Computed values

When the reaction O-H* + Ta(NMe2)5 → O-Ta(NMe2)4* + HNMe2 (first ligand exchange) on hydroxylated monoclinic HfO2(001) surface with a bridging OH density of 7.6 nm⁻² (1.06 nm² cell) is calculated with ωB97M-V//r2SCAN+rVV10 (remark: r2SCAN+rVV10 missed its lab check on barriers; the path ends above the lowest product, and the step's own rise may be far lower), the overall barrier height, largest energy difference between any state and a later, higher one, counting desorption is 0.23 eV.
When B penetration into Cu(100) (1.7 B atoms/nm², from its most stable site on the surface to that up to 2.15 Å deep) is calculated with RPBE on rescaled rev-vdW-DF2 geometries (remark: not checked against measurements), the zero-point-exclusive overall barrier height is 0.50 eV.
We ran BEEF-vdW on rescaled rev-vdW-DF2 geometries on inward N diffusion at stepped Ru(10-15) (the most weakly bound atom of an adsorbed layer of 9.9 N atoms/nm² (10 per cell), with the others left on the surface, from its most stable site on the surface to that up to 2.15 Å deep) (remark: not checked against measurements; metastable, as a structure with two adatoms bonded lies lower; the saddle leads to a state with another adatom moved) and found that its zero-point-exclusive overall barrier height is 1.51 eV.
When the ligand transfer F* + Si(CH3)4 → CH3* + SiF(CH3)3, which hands CH3 to a top Ga atom (originally bonded to 3 N and 3 F) on GaN(0001), with three F for every four top Ga atoms (1.40 nm² cell) is calculated with r2SCAN+rVV10 (remark: this method missed its lab check on barriers; a higher saddle may lie on the way; a more strongly bound state lies off this path; other bonds change too; the polar slab has an unscreened field), the maximum energy climb along the path through desorption, from any state to a later one is 0.94 eV.
When inward diffusion of S at the Si-terminated Mo3Si(110) surface (1.5 S atoms/nm², from its most stable site up to 2.15 Å deep to that 2.15 to 4.3 Å deep) is calculated with BEEF-vdW on rescaled rev-vdW-DF2 geometries (remark: not checked against measurements; a host atom moved far off its site; metastable, as a structure with a displaced host atom lies lower), the zero-point-exclusive overall barrier height is 2.55 eV.
We ran RPBE on rescaled rev-vdW-DF2 geometries on outward H diffusion at Rh(100) (the most weakly bound atom of an adsorbed layer of 15.5 H atoms/nm² (9 per cell), with the others left on the surface, from its most stable site up to 2.15 Å deep to that on the surface) (remark: not checked against measurements) and found that its zero-point-exclusive overall barrier height is 0.21 eV.
We ran rev-vdW-DF2//r2SCAN+rVV10 on the reaction O-H* + Nb(OEt)5 → O-Nb(OEt)4* + EtOH (first ligand exchange) on hydroxylated α-Al2O3(0001) slab carrying 15.3 bridging OH groups per square nanometre (1.37 nm² cell) (remark: r2SCAN+rVV10 missed its lab check on barriers; the path ends above the lowest product, and the step's own rise may be far lower) and found that its largest energy rise from any state to any later state along the reaction coordinate, including product desorption is 1.47 eV.
When the etch step (*Si)3CH + OH(g) → (*Si)3C• + H2O(g) (OH• taking H) on 4H-SiC(000-1) with one H on each top C atom (0.98 nm² cell) is calculated with HSE06-D3(BJ)//r2SCAN+rVV10 with a ωB97M-V cluster correction (remark: r2SCAN+rVV10 missed its lab check on barriers; no saddle was found; on the hexagonally stacked one of this polytype's two terraces; semilocal DFT tends to lower or remove radicals' barriers), the maximum energy climb along the path through desorption, from any state to a later one is 0.28 eV.
When the ligand transfer F* + Al(C2H5)3 → C2H5* + AlF(C2H5)2, which hands C2H5 to a top In atom (originally bonded to 6 F) on InF3(01-12) (1.17 nm² cell) is calculated with HSE06-D3(BJ)//r2SCAN+rVV10 (remark: r2SCAN+rVV10 missed its lab check on barriers; a lower path may exist; a more strongly bound state lies off this path; the saddle may be that of another motion), the maximum energy climb along the path through desorption, from any state to a later one is 1.63 eV.
We ran r2SCAN+rVV10 on rescaled rev-vdW-DF2 geometries on N migration toward the Si/Ti-terminated (210) face of TiSi from just beneath it (axes b < c < a, the most weakly bound atom of an adsorbed layer of 5.1 N atoms/nm² (5 per cell), with the others left on the surface, from its most stable site 2.15 to 4.3 Å deep to that up to 2.15 Å deep) (remark: not checked against measurements) and found that its zero-point-exclusive overall barrier height is 1.08 eV.
We ran rev-vdW-DF2 on inward diffusion of C at the Ti(0001) surface (1.9 C atoms/nm², from its most stable site on the surface to that up to 2.15 Å deep) (remark: this method missed its lab check; magnetic, but relaxed without spin) and found that its zero-point-exclusive overall barrier height is 0.14 eV, its change in the energy barrier on including zero-point energy is -0.02 eV and its preexponential factor A at 300 °C is 6.9e+12 s⁻¹.
We ran RPBE on rescaled rev-vdW-DF2 geometries on outward B diffusion at the (100) surface of ferromagnetic Ni (1.8 B atoms/nm², from its most stable site 2.15 to 4.3 Å deep to that up to 2.15 Å deep) (remark: not checked against measurements; a whole plane shifted sideways, so it may depend on the slab's size; the saddle leads to a state with a displaced host atom) and found that its zero-point-exclusive overall barrier height is 0.89 eV.